Q: What does r2SCAN+rVV10 give for a-Hf₃₀.₅Al₁.₇La₁.₇O₆₆.₁ (remark: a learned potential made the glass; this method failed its lab check; its conductivities tend to be low)?
A: The Allen-Feldman thermal conductivity (600 K) is 0.999 W/(m K).

Task: estimate the r2SCAN+rVV10 result for a-Si–Y–Mg–Al–O–N (20.6 at.% Si, 8.3 at.% Y, 6.7 at.% Mg, 4 at.% Al, 48.3 at.% O and 12.1 at.% N) (remark: a learned potential made the glass; this method failed its lab check; its conductivities tend to be low).
Answer: Allen-Feldman thermal conductivity (100 K) 0.449 W/(m K), Allen-Feldman thermal conductivity (150 K) 0.648 W/(m K), Allen-Feldman thermal conductivity (200 K) 0.789 W/(m K), Allen-Feldman thermal conductivity (250 K) 0.888 W/(m K), Allen-Feldman thermal conductivity (400 K) 1.06 W/(m K) and Allen-Feldman thermal conductivity (500 K) 1.11 W/(m K)

Q: What does r2SCAN+rVV10 give for a-Si–O–N (35.2 at.% Si, 53.8 at.% O and 11 at.% N) (remark: a learned potential made the glass; the cells have voids; this method failed its lab check; its conductivities tend to be low)?
A: The Allen-Feldman thermal conductivity (100 K) is 0.455 W/(m K), the Allen-Feldman thermal conductivity (150 K) is 0.661 W/(m K), the Allen-Feldman thermal conductivity (200 K) is 0.809 W/(m K), the Allen-Feldman thermal conductivity (250 K) is 0.918 W/(m K), the Allen-Feldman thermal conductivity (400 K) is 1.11 W/(m K) and the Allen-Feldman thermal conductivity (500 K) is 1.19 W/(m K).

Q: What does r2SCAN+rVV10 give for a-Zn₂₇.₃In₁₈.₂O₅₄.₅ (remark: a learned potential made the glass; this method failed its lab check; its conductivities tend to be low)?
A: The Allen-Feldman thermal conductivity (600 K) is 0.851 W/(m K).

Task: estimate the r2SCAN+rVV10 result for amorphous Ti63Al24La13 oxide (remark: a learned potential made the glass; this method failed its lab check; its conductivities tend to be low).
Answer: Allen-Feldman thermal conductivity (600 K) 1.33 W/(m K)

Task: estimate the r2SCAN+rVV10 result for a-Si–Ba–Mg–O–N (30.9 at.% Si, 8.2 at.% Ba, 3.9 at.% Mg, 23.4 at.% O and 33.7 at.% N) (remark: a learned potential made the glass; this method failed its lab check; its conductivities tend to be low).
Answer: Allen-Feldman thermal conductivity (100 K) 0.332 W/(m K), Allen-Feldman thermal conductivity (150 K) 0.495 W/(m K), Allen-Feldman thermal conductivity (200 K) 0.616 W/(m K), Allen-Feldman thermal conductivity (250 K) 0.705 W/(m K), Allen-Feldman thermal conductivity (400 K) 0.863 W/(m K) and Allen-Feldman thermal conductivity (500 K) 0.918 W/(m K)

Q: What does r2SCAN+rVV10 give for a-Zr₂₀.₁Ta₁₁.₃O₆₈.₆ (remark: a learned potential made the glass; this method failed its lab check; its conductivities tend to be low)?
A: The Allen-Feldman thermal conductivity (100 K) is 0.423 W/(m K), the Allen-Feldman thermal conductivity (150 K) is 0.599 W/(m K), the Allen-Feldman thermal conductivity (200 K) is 0.729 W/(m K), the Allen-Feldman thermal conductivity (250 K) is 0.823 W/(m K), the Allen-Feldman thermal conductivity (400 K) is 0.977 W/(m K) and the Allen-Feldman thermal conductivity (500 K) is 1.02 W/(m K).

Q: What does r2SCAN+rVV10 give for amorphous Al70Zr24Si6 oxide (remark: a learned potential made the glass; this method failed its lab check; its conductivities tend to be low)?
A: The Allen-Feldman thermal conductivity (100 K) is 0.482 W/(m K), the Allen-Feldman thermal conductivity (150 K) is 0.737 W/(m K), the Allen-Feldman thermal conductivity (200 K) is 0.933 W/(m K), the Allen-Feldman thermal conductivity (250 K) is 1.08 W/(m K), the Allen-Feldman thermal conductivity (400 K) is 1.32 W/(m K) and the Allen-Feldman thermal conductivity (500 K) is 1.40 W/(m K).